Computed values

At the PBE+U level, Ca2CuF10V in P-1, #2 shows a formation energy per atom of -3.31 eV atom⁻¹.

At the SevenNet-l3i5 (machine-learned potential) level, Al2C4Nb3W3 in P3m1, #156 shows a formation energy per atom of -0.23 eV atom⁻¹.